DFT results

1. Zn4TiY (F-43m): DFT-r2SCAN CIE L* 75, CIE a* -2, b* coordinate in CIELAB colour space 6, C* value in CIELAB color space 6
2. Pd3Y (P63/mmc): DFT-r2SCAN CIE L* 75, CIE a* 1, b* coordinate in CIELAB colour space -4, C* value in CIELAB color space 4
3. AlHfSc2N (P4/mmm): DFT-r2SCAN CIE L* 79, CIE a* -4, b* coordinate in CIELAB colour space -1, C* value in CIELAB color space 4
4. ZnCo4S8 (F-43m): DFT-r2SCAN CIE L* 69, CIE a* -2, b* coordinate in CIELAB colour space -1, C* value in CIELAB color space 3
5. Zn9Ni3Zr (C2/m): DFT-r2SCAN CIE L* 78, CIE a* 2, b* coordinate in CIELAB colour space 2, C* value in CIELAB color space 3
6. Hf5Sn3N (P63/mcm): DFT-r2SCAN CIE L* 74, CIE a* 1, b* coordinate in CIELAB colour space 1, C* value in CIELAB color space 2
7. Cu2PtIr (R-3m): DFT-r2SCAN CIE L* 85, CIE a* 1, b* coordinate in CIELAB colour space 4, C* value in CIELAB color space 4
8. Zr2Cu2Ga (P4/mbm): DFT-r2SCAN CIE L* 80, CIE a* -2, b* coordinate in CIELAB colour space 3, C* value in CIELAB color space 4
9. Zn3CuNi4 (R-3m): DFT-r2SCAN CIE L* 81, CIE a* -1, b* coordinate in CIELAB colour space 14, C* value in CIELAB color space 14
10. Au4Sr3Ge4 (Immm): DFT-r2SCAN CIE L* 78, CIE a* 4, b* coordinate in CIELAB colour space 8, C* value in CIELAB color space 9
11. CaAg2BiSb (P4/nmm): r2SCAN+rVV10 CIE L* 72, CIE a* 1, b* coordinate in CIELAB colour space -7, C* value in CIELAB color space 7
12. Ru2ZrBa3O9 (P63/mmc): DFT-r2SCAN CIE L* 58, CIE a* 2, b* coordinate in CIELAB colour space 17, C* value in CIELAB color space 17
13. GaCa2Si3 (Fmmm): DFT-r2SCAN CIE L* 60, CIE a* 21, b* coordinate in CIELAB colour space -10, C* value in CIELAB color space 23
14. InAu4Zr (Cmmm): DFT-r2SCAN CIE L* 79, CIE a* -3, b* coordinate in CIELAB colour space 2, C* value in CIELAB color space 4
15. PdRh6V (P4/mmm): DFT-r2SCAN CIE L* 90, CIE a* 0.00, b* coordinate in CIELAB colour space 1, C* value in CIELAB color space 1
16. PtPd6Si (R-3): DFT-r2SCAN CIE L* 81, CIE a* 1, b* coordinate in CIELAB colour space 8, C* value in CIELAB color space 8
17. CuTa4P (P4/mcc): DFT-r2SCAN CIE L* 80, CIE a* -4, b* coordinate in CIELAB colour space 2, C* value in CIELAB color space 4
18. Y3RhPt2AlSn2 (Amm2): DFT-r2SCAN CIE L* 75, CIE a* 0.00, b* coordinate in CIELAB colour space 0.00, C* value in CIELAB color space 0.00
19. LaHfTaIr2 (I-4m2): DFT-r2SCAN CIE L* 76, CIE a* -1, b* coordinate in CIELAB colour space 7, C* value in CIELAB color space 7
20. Ga5Mo2 (P4/mbm): DFT-r2SCAN CIE L* 77, CIE a* 4, b* coordinate in CIELAB colour space 2, C* value in CIELAB color space 4
21. InAu4Sr2Ge3 (P-4m2): DFT-r2SCAN CIE L* 76, CIE a* 1, b* coordinate in CIELAB colour space 3, C* value in CIELAB color space 3
22. SnGa3Au4Sr2 (P-4m2): DFT-r2SCAN CIE L* 86, CIE a* -2, b* coordinate in CIELAB colour space 5, C* value in CIELAB color space 5
23. PdBaO2 (P4/mmm): DFT-r2SCAN CIE L* 46, CIE a* -2, b* coordinate in CIELAB colour space -10, C* value in CIELAB color space 10
24. Sn3AuCa3Ge2 (P-62m): DFT-r2SCAN CIE L* 79, CIE a* 1, b* coordinate in CIELAB colour space -1, C* value in CIELAB color space 1
25. TbTe3 (Cmcm): r2SCAN+rVV10 CIE L* 74, CIE a* 14, b* coordinate in CIELAB colour space 21, C* value in CIELAB color space 26
26. AuAg4La (F-43m): DFT-r2SCAN CIE L* 76, CIE a* 7, b* coordinate in CIELAB colour space -3, C* value in CIELAB color space 8
27. Mg2Pd3Ga (Cmmm): DFT-r2SCAN CIE L* 81, CIE a* 4, b* coordinate in CIELAB colour space 18, C* value in CIELAB color space 19
28. ZnRhNiFe (F-43m): DFT-r2SCAN CIE L* 81, CIE a* -2, b* coordinate in CIELAB colour space -6, C* value in CIELAB color space 6
29. WV3Nb2 (R-3m): DFT-r2SCAN CIE L* 83, CIE a* -1, b* coordinate in CIELAB colour space 1, C* value in CIELAB color space 1
30. Pd2IrRu (R3m): DFT-r2SCAN CIE L* 87, CIE a* 0.00, b* coordinate in CIELAB colour space 1, C* value in CIELAB color space 1
31. Zn8Ni4La (I4/mmm): DFT-r2SCAN CIE L* 80, CIE a* 1, b* coordinate in CIELAB colour space 1, C* value in CIELAB color space 1
32. Zn2MgSr2 (P4/mbm): DFT-r2SCAN CIE L* 80, CIE a* 14, b* coordinate in CIELAB colour space 2, C* value in CIELAB color space 14